DFT results

1. MgLaAg2Zn2 (No. 164): HSE (remark: without LO-TO splitting) top optical phonon 199 cm-1
2. HfNb2N3 (No. 187): r²SCAN lattice constant a 3.016 Å, lattice constant c 16.69 Å, density 10.27 g/cm³, mean distance to the nearest neighbour 2.217 Å
3. Nb3CrC4 (No. 221), -2% biaxial strain in the (001) plane: HSE net moment 0.30 μB/atom
4. Fe2Ni3Au (No. 123), on the lattice of Fe2Ni3Cu: HSE net moment 1.46 μB/atom
5. PtPdSi4 (No. 123), at 10 GPa: OFR2 calculated band gap 0.00 eV
6. BeCdSSe (No. 160): AFQMC cohesive energy 3.321 eV/atom
7. In6AlN7 (I-4m2): PET-MAD-S 1.6 (machine-learned potential) lowest optical phonon at the zone centre (negative if imaginary) 64.25 cm⁻¹, mean lattice thermal conductivity at 300 K 58.26 W/(m K), lattice thermal conductivity across the c axis at 300 K 68.89 W/(m K), mean lattice thermal conductivity at 300 K with a single isotope of each element 58.67 W/(m K)
8. NaLi2AgSr2S4 (No. 8): HISS+SOC (remark: doubtful: it includes the strain energy of another functional's geometry) energy of mixing from NaLi3Sr2S4 and NaAg3Sr2S4 in the Cm structure 2.860 meV/atom
9. Fe5Rh (No. 12): MACE-MPA-0 (machine-learned potential) lowest optical phonon at the zone centre (negative if imaginary) 138.9 cm⁻¹
10. RbLi2OCl (No. 123): LDA (VWN) mean electron mass 0.47 m_e
11. Y3Sc2Ga2N7 (R-3m): r²SCAN mean electron mass 0.37 m_e
12. ordered Sr1.75Ca0.25As (No. 160): r2SCAN+SOC energy of formation -1.05 eV/atom
13. Ti2Cu5Pd (No. 139): GGA-PBEsol Poisson's ratio (Hill average) 0.390, longitudinal speed of sound in a polycrystal 4.988 km/s, transverse speed of sound in a polycrystal 2.118 km/s, elastic Debye temperature 302.2 K
14. CdN6 (No. 5): optB88-vdW hole mass (harmonic mean over directions) 2.143 m_e
15. In3Al2GaSb6 (P31m), +1.5% biaxial strain in the (0001) plane, other dimensions held: HSE calculated band gap 0.62 eV
16. NbMnRuIr (No. 216), +1% biaxial strain in the (111) plane, other dimensions held: DFT-LDA net moment 1.19 μB/atom
17. ScAl2N3 (No. 119): r²SCAN volume 11.7 Å³/atom
18. YLuH4S4Cl2 (No. 6): AM05 (remark: doubtful) hole mass (harmonic mean over directions) 0.849 m_e
19. YAg2Zn2 (No. 139), +1.2% biaxial strain in the (110) plane: PET-OMat-S (machine-learned potential) volume 20.0 Å³/atom
20. YScGe2 (Pm): r²SCAN density 5.522 g/cm³, mean distance to the nearest neighbour 2.758 Å, mean distance from Sc to its 7 nearest neighbours 2.954 Å, mean distance from Y to its 7 nearest neighbours 2.961 Å
21. MoPd8 (I4/mmm): PET-OMat-S (machine-learned potential) shear modulus (Hill average) 72.04 GPa, Young's modulus (Hill average) 190.8 GPa, elastic constant C11 290.5 GPa, elastic constant C12 98.07 GPa, elastic constant C13 152.8 GPa, elastic constant C33 240.3 GPa
22. NaCl-type calcium monotelluride, at 1.5 GPa: GGA-PBEsol enthalpy relative to the NiAs type structure -41.29 meV/atom
23. ordered PtPdTe3Se0.5S0.5 (No. 8): revTPSS (remark: doubtful: it includes the strain energy of another functional's geometry) energy of mixing from PtPdTe3Se and PtPdTe3S in the P3m1 structure 1.000 meV/atom
24. BaSrPt2Ge6 (Amm2), -1.5% uniaxial strain along [001]: rev-vdW-DF2 calculated band gap 0.00 eV
25. ordered ZnS0.5Se0.5 (No. 122): DFT-LDA volume 20.5 Å³/atom
26. In7P3AsSb3 (No. 160): r²SCAN lattice constant a 4.392 Å, lattice constant c 75.57 Å, density 5.276 g/cm³, mean distance to the nearest neighbour 2.645 Å
27. RaZrO3 (No. 221): OFR2 volume 15.1 Å³/atom
28. La2Br4ICl (Amm2), +2.4% shear strain between [010] and [100]: HSE calculated smallest direct gap 3.422 eV
29. ZrNbSn2Sb2 (No. 99), on the lattice of ZrNbGe2Sb2: r2SCAN+SOC density of states within about 0.2 eV of the Fermi level 0.268 states/eV per atom
30. SrPt2Au3 (No. 191): r2SCAN+SOC density of states within about 0.2 eV of the Fermi level 0.435 states/eV per atom
31. FrSr2F5 (No. 139): GGA-PBEsol lowest optical phonon at the zone centre (negative if imaginary) -38.98 cm⁻¹, mean electronic relative permittivity 2.351, long-wavelength refractive index (mean over directions) 1.533, birefringence (extraordinary less ordinary index) -0.032
32. ordered CsGaBr1.5Cl1.5 (No. 1): DFT-LDA (remark: doubtful: it includes the strain energy of another functional's geometry) energy of mixing from CsGaCl3 and CsGaBr3 in the P-1 structure 1.254 meV/atom